Relaxed structures from a DFT study of As on C's site next to Be on C's site in C (Fd-3m)

They can include metastable forms, forms that only their symmetry keeps from distorting, and reference structures, such as a clean host or a free molecule. Many lattices were held, and may come from another functional. Learned potentials proposed many of the starting structures, and made any amorphous part.

A supercell with the defect (1 As, 1 Be and 214 C atoms, charge +1), relaxed in r2SCAN:
216
Lattice="0 0 10.6793 0 -10.6793 0 10.6793 0 0" pbc="T T T"
C 0.38 -3.049 0.303
C 0.442 -10.233 0.442
C 4.008 -10.226 0.447
C 7.564 -10.234 0.443
C 5.786 -8.456 0.45
C 9.326 -8.47 0.444
C 0.393 -6.713 0.441
C 7.556 -6.678 0.447
C 9.327 -4.898 0.442
C 4.043 -3.063 0.441
C 7.564 -3.111 0.442
C 2.228 -1.317 0.442
C 5.8 -1.317 0.444
C 9.339 -1.33 0.435
C 2.218 -8.458 0.452
C 4.018 -6.688 0.467
C 5.788 -4.887 0.452
As 1.543 -4.213 1.127
C 10.229 -9.351 1.335
C 3.116 -9.344 1.34
C 6.676 -9.346 1.339
C 1.329 -7.574 1.34
C 8.436 -7.582 1.338
C 6.674 -5.786 1.34
C 10.182 -5.84 1.347
C 4.904 -3.999 1.34
C 8.451 -4.008 1.331
C 3.17 -2.172 1.347
C 6.681 -2.22 1.335
C 10.236 -2.226 1.316
C 1.338 -0.441 1.331
C 4.912 -0.426 1.338
C 8.455 -0.445 1.331
C 4.904 -7.574 1.354
C 3.152 -5.821 1.489
C 2.227 -10.233 2.228
C 5.794 -10.229 2.228
C 9.346 -10.242 2.223
C 0.44 -8.464 2.23
C 4.006 -8.462 2.238
C 7.559 -8.464 2.228
C 5.792 -6.676 2.238
C 9.312 -6.706 2.231
C 7.564 -4.897 2.228
C 5.794 -3.11 2.229
C 9.355 -3.128 2.211
C 0.458 -1.346 2.211
C 4.037 -1.302 2.231
C 7.572 -1.337 2.223
C 2.229 -6.713 2.276
C 0.38 -5.036 2.29
C 4.043 -4.899 2.276
C 2.366 -3.049 2.29
C 1.335 -9.351 3.119
C 8.454 -9.352 3.116
C 4.9 -9.346 3.122
C 3.116 -7.59 3.146
C 6.676 -7.57 3.122
C 10.226 -7.581 3.123
C 4.92 -5.786 3.146
C 8.445 -5.794 3.12
C 6.681 -4.005 3.119
C 10.236 -4.023 3.113
C 1.354 -2.226 3.113
C 4.911 -2.216 3.123
C 8.464 -2.23 3.109
C 10.24 -0.455 3.109
C 3.124 -0.435 3.12
C 6.683 -0.445 3.116
C 1.323 -5.84 3.167
C 3.17 -3.993 3.167
C 0.447 -10.242 4.002
C 4.01 -10.231 4.012
C 7.568 -10.238 4.005
C 2.226 -8.47 4.023
C 5.786 -8.456 4.012
C 9.341 -8.466 4.008
C 0.439 -6.706 4.037
C 4.01 -6.68 4.022
C 7.562 -6.68 4.012
C 2.228 -4.898 4.022
C 5.8 -4.895 4.023
C 9.339 -4.905 4.01
C 0.458 -3.128 3.994
C 4.037 -3.109 4.037
C 7.572 -3.116 4.002
C 2.235 -1.33 4.01
C 5.796 -1.331 4.008
C 9.351 -1.342 3.998
C 10.233 -9.353 4.894
C 3.116 -9.348 4.905
C 6.676 -9.346 4.897
C 1.331 -7.582 4.913
C 4.896 -7.566 4.906
C 8.452 -7.57 4.897
C 3.118 -5.788 4.907
C 6.679 -5.786 4.904
C 10.229 -5.794 4.904
C 1.338 -4.008 4.898
C 4.912 -4.001 4.913
C 8.455 -4.008 4.894
C 3.124 -2.22 4.904
C 6.683 -2.223 4.894
C 10.24 -2.23 4.884
C 1.338 -0.445 4.894
C 4.9 -0.442 4.897
C 8.458 -0.448 4.891
C 2.226 -10.234 5.785
C 5.787 -10.232 5.787
C 9.344 -10.238 5.781
C 0.441 -8.464 5.79
C 4.005 -8.454 5.792
C 7.562 -8.456 5.787
C 2.223 -6.678 5.792
C 5.785 -6.675 5.792
C 9.337 -6.68 5.787
C 0.442 -4.897 5.785
C 4.008 -4.892 5.793
C 7.564 -4.896 5.785
C 2.227 -3.111 5.785
C 5.794 -3.111 5.79
C 9.346 -3.116 5.777
C 0.447 -1.337 5.777
C 4.01 -1.327 5.787
C 7.568 -1.334 5.781
C 1.331 -9.346 6.673
C 4.894 -9.341 6.678
C 8.452 -9.346 6.673
C 3.112 -7.563 6.68
C 6.671 -7.564 6.678
C 10.227 -7.57 6.673
C 1.329 -5.786 6.675
C 4.894 -5.781 6.68
C 8.444 -5.786 6.67
C 3.116 -3.999 6.675
C 6.676 -4.001 6.673
C 10.229 -4.005 6.668
C 1.335 -2.22 6.668
C 4.9 -2.217 6.673
C 8.454 -2.223 6.666
C 3.116 -0.435 6.67
C 6.676 -0.442 6.673
C 10.233 -0.445 6.666
C 9.326 -4.895 7.548
C 2.226 -1.317 7.548
C 0.441 -10.229 7.554
C 4.005 -10.227 7.564
C 7.562 -10.232 7.562
C 2.22 -8.456 7.563
C 5.782 -8.451 7.567
C 9.337 -8.456 7.563
C 0.432 -6.676 7.557
C 4.003 -6.672 7.568
C 7.557 -6.675 7.564
C 2.218 -4.887 7.561
C 5.786 -4.89 7.563
C 0.44 -3.11 7.555
C 4.006 -3.101 7.557
C 7.559 -3.111 7.554
C 5.786 -1.328 7.563
C 9.341 -1.331 7.553
C 10.227 -9.346 8.448
C 1.316 -7.574 8.445
C 3.105 -5.775 8.447
C 10.203 -5.786 8.429
C 1.329 -3.999 8.445
C 4.904 -3.986 8.445
C 8.436 -4.001 8.436
C 3.116 -2.193 8.428
C 6.676 -2.217 8.448
C 10.226 -2.216 8.437
C 1.331 -0.426 8.436
C 8.452 -0.442 8.449
C 3.112 -9.338 8.455
C 6.671 -9.341 8.455
C 4.89 -7.559 8.459
C 8.443 -7.566 8.452
C 6.669 -5.781 8.455
C 4.896 -0.434 8.452
C 2.223 -10.226 9.34
C 5.785 -10.227 9.344
C 9.337 -10.231 9.339
C 0.432 -8.462 9.343
C 4.003 -8.451 9.346
C 7.557 -8.454 9.344
C 2.203 -6.688 9.331
C 5.781 -6.672 9.346
C 9.327 -6.68 9.339
C 0.393 -4.899 9.306
C 4.018 -4.872 9.331
C 7.557 -4.892 9.341
C 2.229 -3.063 9.306
C 5.792 -3.101 9.343
C 9.312 -3.109 9.312
C 0.439 -1.302 9.312
C 4.01 -1.318 9.339
C 7.562 -1.327 9.339
C 1.329 -9.344 10.233
C 4.894 -9.338 10.237
C 8.444 -9.348 10.233
C 3.105 -7.572 10.244
C 6.669 -7.563 10.237
C 10.203 -7.59 10.233
C 1.181 -5.821 10.198
C 4.902 -5.775 10.244
C 8.442 -5.788 10.231
C 6.674 -3.999 10.233
C 10.182 -3.992 10.179
C 3.152 -3.851 10.197
C 1.323 -2.172 10.179
C 4.92 -2.193 10.233
C 8.445 -2.22 10.224
C 3.118 -0.433 10.231
C 6.679 -0.435 10.233
C 10.229 -0.435 10.224
Be 2.677 -5.347 10.672
